Q: What does r2SCAN+rVV10//rev-vdW-DF2 give for the reaction SiO* → O* + Si* on Ru/Si-terminated CsCl-type RuSi(110) (remark: not checked against measurements; a pose that displaces a surface atom is lower)?
A: The reaction energy (each species adsorbed separately) is 0.33 eV.

Q: What does RPBE//rev-vdW-DF2 give for the reaction MoCp(CO)2* → Mo(CO)2* + (Cp)* on Mo(110) precovered with 11.4 O per nm² (surface cell area 1.75 nm²) (remark: this method puts whole depositions too far uphill; the layer rearranges into a higher form than its reference, and a lower one may exist; the layer has a lower arrangement that the search missed)?
A: The reaction energy (each species adsorbed separately) is 2.18 eV.

Q: What does rev-vdW-DF2//r2SCAN+rVV10 give for the reaction nPrCOOH → C4H7O2* + H* (by O-H scission; nPrCOOH = butanoic acid) on bare copper(111) (0.88 nm² supercell) (remark: not checked against measurements)?
A: The reaction energy (from the separated reactants to the adsorbed products, with the surface annealed) is -0.83 eV.

Q: What does r2SCAN+rVV10//rev-vdW-DF2 give for the reaction RuO(EtCp)* → RuO* + (EtCp)* on Ru(0001) (remark: this method puts whole depositions too far uphill)?
A: The reaction energy (each species adsorbed separately) is -0.11 eV.

Q: What does r2SCAN+rVV10//rev-vdW-DF2 give for Ru(CO)$_{4}$* → Ru(CO)$_{3}$* + CO* on Al-terminated RuAl(100) (remark: this method puts whole depositions too far uphill)?
A: The reaction energy (each species adsorbed separately) is -0.74 eV.

Task: estimate the optB88-vdW//rev-vdW-DF2 result for the surface reaction MoO(OH)* + H* → MoO* + H$_{2}$O* on the Si-terminated Mo$_{5}$Si$_{3}$(110) surface (remark: this method puts whole depositions too far uphill).
Answer: reaction energy (each species adsorbed separately) 1.32 eV

Task: estimate the r2SCAN+rVV10 result for the reaction Si-C + NH3 → Si-NH2 + H-C of one molecule with one Si-C bond in amorphous SiBCN (hydrogen content 8 at.%, cell composition Si$_{28}$B$_{24}$N$_{54}$C$_{8}$H$_{10}$) (attack on Si bonded to 3 N and 1 C, cleaving one typical 1.82 Å bond to C that carries 2 B and 2 Si, at 104°, 111° and 119° to that bond) (remark: this method missed its lab check on reaction energies; the glass is a bond-switching model; other bonds change too; this glass's gap and easiest reactions may be those of defects).
Answer: reaction energy (from the free gas and the empty glass, negative if favourable) 6.52 eV

Q: What does r2SCAN+rVV10//rev-vdW-DF2 give for the reaction cyclo[CCCCHCHCH]* → CCHCHCHCC* on Ir(111) (remark: not checked against measurements)?
A: The reaction energy (each species adsorbed separately) is -0.90 eV.

Task: estimate the HSE06-D3(BJ)//r2SCAN+rVV10 result for the reaction O-H* + MoO2Cl2 → O-MoO2Cl* + HCl at a full inhibitor layer of (3-aminopropyl)triethoxysilane (bound by APTES + H* → SiC7H18NO2* + C2H6O; 1.4 per nm²) on a-SiO$_{2}$ with an OH site density of 4.1 sites/nm² (1.45 nm² supercell) (remark: not checked against measurements; one patch of a glass that a learned potential made; the slab has a lower form).
Answer: reaction energy (from the separated reactants to the adsorbed products) -0.06 eV

Q: What does RPBE//r2SCAN+rVV10 give for the etch step (*Ge)(*GeH)2GeCl + HCl(g) → (*Ge)(*GeH)GeCl2 + *GeH2 (HCl breaking the Ge-Ge chain bond) on (110) surface of germanium with every outermost atom terminated by a single hydrogen atom (1.36 nm² surface cell) (remark: not checked against measurements)?
A: The reaction energy (from the separated reactants to the product) is 1.66 eV.

Q: What does optB88-vdW//rev-vdW-DF2 give for the reaction CH2CHC* → CHCHC* + H* on Mo/N-terminated β-Mo2N(001) (remark: not checked against measurements; the program warned about an electronic state)?
A: The reaction energy (each species adsorbed separately) is 0.80 eV.

Q: What does rev-vdW-DF2 on r2SCAN+rVV10 geometries give for the reaction Mg-O + H2O → Mg-OH + H-O of one molecule with one Mg-O bond in a-MgAl$_{2}$O$_{4}$ (attack at Mg in 5-fold O coordination, breaking a typical 2.05 Å bond to O, which has 3 Al and 1 Mg nearest neighbors and bond angles of 96°, 111° and 114° with that bond) (remark: the same calculation in r2SCAN+rVV10 missed its lab check on reaction energies; a learned potential made the glass; other bonds change too; the search is unsure in glasses with a metal; the attacked bond doesn't fully break)?
A: The reaction energy (from the free gas and the empty glass, negative if favourable) is 1.15 eV.

Q: What does r2SCAN+rVV10//rev-vdW-DF2 give for COOH* dissociation into CO* + OH* on ScSi(010) with a mixed Sc/Si termination (c < a < b) (remark: not checked against measurements; the program warned about an electronic state)?
A: The reaction energy (each species adsorbed separately) is -1.37 eV.

Task: estimate the optB88-vdW//r2SCAN+rVV10 result for the reaction [C6H6N]* + Ru(tmm)(CO)3 → [C6H6N]Ru(tmm)(CO)2* + CO (Ru(tmm)(CO)3 = tricarbonyl(trimethylenemethane)ruthenium) at a full inhibitor layer of aniline (bound by aniline + OH* → C6H6N* + H2O; 2.7 per nm²), less one molecule per cell, on a-TiO$_{2}$ with an OH site density of 4.1 sites/nm² (1.46 nm² supercell) (remark: not checked against measurements; one patch of a glass that a learned potential made).
Answer: reaction energy (from the separated reactants to the adsorbed products) 0.15 eV and reaction energy (from the separated reactants to the separated products) 0.32 eV

Q: What does optB88-vdW//rev-vdW-DF2 give for dissociation of adsorbed AlH$_{3}$(N(CH$_{3}$)$_{3}$) into adsorbed AlH$_{2}$(N(CH$_{3}$)$_{3}$) and an adsorbed H atom on the Al-terminated (110) surface of Al$_{3}$Ta (remark: this method puts whole depositions too far uphill)?
A: The reaction energy (each species adsorbed separately) is 0.36 eV.

Task: estimate the rev-vdW-DF2//r2SCAN+rVV10 result for the ligand transfer F* + AlCl(CH3)2 → Cl* + AlF(CH3)2, which hands Cl to a top Al atom (originally bonded to 3 O and 3 F) on F-terminated α-Al$_{2}$O$_{3}$(0001) (15.3 F/nm²) (1.37 nm² surface cell) (remark: not checked against measurements; a surface atom is also pulled from its site).
Answer: reaction energy (from the separated reactants to the adsorbed products, before desorption) 0.62 eV

Q: What does r2SCAN+rVV10//rev-vdW-DF2 give for the loss of one N atom from adsorbed CH$_{3}$N to the Al/Ir-terminated IrAl(110) surface, leaving CH$_{3}$* and N* (remark: not checked against measurements)?
A: The reaction energy (each species adsorbed separately) is 0.58 eV.

Q: What does rev-vdW-DF2 give for the reaction AlH$_{3}$* + ScCl$_{3}$* → AlH$_{3}$Cl* + ScCl$_{2}$* on the Al/Sc-terminated Al$_{3}$Sc(111) surface (remark: this method puts whole depositions too far uphill)?
A: The reaction energy (each species adsorbed separately) is 1.06 eV.

Task: estimate the optB88-vdW//r2SCAN+rVV10 result for the reaction [C2H3O2]* + TiCl4 → Cl* + [C2H3O2]TiCl3* at a full inhibitor layer of acetic acid (bound by AcOH → C2H3O2* + ½ H2; 5.6 per nm²) on clean TiN(100) surface (1.78 nm² supercell) (remark: not checked against measurements).
Answer: reaction energy (from the separated reactants to the adsorbed products) -0.34 eV

Task: estimate the r2SCAN+rVV10 result for the reaction N-H* + N-AlCl2* → (N)2AlCl* + HCl (later ligand exchange; following N-H* + AlCl3 → N-AlCl2* + HCl; the grafted Al is bonded to one N and two NH2 of the surface) on AlN(10-10), outermost Al atoms each bonded to one NH$_{2}$, outermost N atoms each bonded to one H (0.93 nm² surface cell) (remark: not checked against measurements).
Answer: reaction energy (to the separated products, at the best site found) 2.69 eV

Q: What does RPBE//rev-vdW-DF2 give for the reaction Al(CH3)ClF* → Al(CH3)Cl* + F* on Al-terminated Al3Ti(110) (remark: this method puts whole depositions too far uphill)?
A: The reaction energy (each species adsorbed separately) is 0.39 eV.

Q: What does rev-vdW-DF2 give for the reaction BHOCH(CH2N(CH3)2)(CH3)* → BOCH(CH2N(CH3)2)(CH3)* + H* on Ni(111) (remark: not checked against measurements)?
A: The reaction energy (each species adsorbed separately) is -0.40 eV.

Q: What does r2SCAN+rVV10 give for the reaction Si-O + HF → Si-F + H-O of one molecule with one Si-O bond in amorphous SiO_x (x = 1.75) in a supercell of composition Si$_{40}$O$_{70}$ (one selected typical bond of 1.63 Å, first shell of 3 O and 1 Si around the attacked Si and 2 Si around the departing O, whose bond angle is 147°) (remark: this method missed its lab check on reaction energies; the glass is a bond-switching model; the attacked bond doesn't fully break)?
A: The reaction energy (from the free gas and the empty glass, negative if favourable) is 0.55 eV.

Task: estimate the optB88-vdW//r2SCAN+rVV10 result for the reaction O-H* + Ru(EtCp)2 → O-Ru(EtCp)* + EtCpH (Ru(EtCp)2 = bis(ethylcyclopentadienyl)ruthenium) at a full inhibitor layer of butanethiol (bound by BuSH + OH* → C4H9S* + H2O; 3.0 per nm²) on hydroxylated m-ZrO$_{2}$(-111), bridging OH coverage 4.5 nm⁻² (1.33 nm² supercell) (remark: not checked against measurements; other bonds change too).
Answer: reaction energy (from the separated reactants to the adsorbed products) 0.10 eV and reaction energy (from the separated reactants to the separated products) 1.14 eV